Calculated properties

Crystal	Symmetry	System	Functional	Remark	Equilibrium activation energy of diffusion by Rh vacancies, from its most stable site (Rh-rich) [eV]	Equilibrium activation energy of diffusion by Rh vacancies, from its most stable site (Si-rich) [eV]
RhSi	Pnma	Fe solute, chemical potentials bounded by the elemental phases or spontaneous vacancy formation, competing compounds not considered	RPBE on r²SCAN geometries	the same calculation in r2SCAN missed its lab check; this route is in doubt	5.26	3.45